Computed values

PBE+D3(BJ) predicts that In3Ga5Se8 (Cm, #8) has a V/N of 26.3 Å^3/atom. PET-OMat-S (machine-learned potential) gives Al2PAs (Pmn21) a V/N of 22.1 Å^3/atom. PET-OMat-S (machine-learned potential) predicts that PrZn3Si2 (P6/mmm, #191) has a V/N of 18.3 Å^3/atom. r2SCAN+D3(BJ)-ATM gives HfZrP2I2 (Pm) a V/N of 27.9 Å^3/atom. MACE-MPA-0 (machine-learned potential) predicts that ThAgPO (P4/nmm, #129) has a V/N of 17.3 Å^3/atom. MACE-MPA-0 (machine-learned potential) predicts that Sc2GeSiO7 (Cm, #8) has a V/N of 12.3 Å^3/atom. PET-OMat-S (machine-learned potential) gives beta-GaAlO3 (C2/m, #12) a V/N of 10.2 Å^3/atom. PET-OMAD-S (machine-learned potential) gives In2Ga2AsP3 (Fmm2) a V/N of 23.3 Å^3/atom. PBE predicts that TiZrO4 (Pc) has a V/N of 11.2 Å^3/atom. PBEsol predicts that YPtSn (F-43m) has a V/N of 23.6 Å^3/atom. SevenNet-0+D3(BJ) (machine-learned potential) gives YIn2Cu3O6 (C2/m, #12) a V/N of 14.4 Å^3/atom. PBEsol gives Ba2BiSbO4Cl2 (Amm2, #38) a V/N of 20.8 Å^3/atom.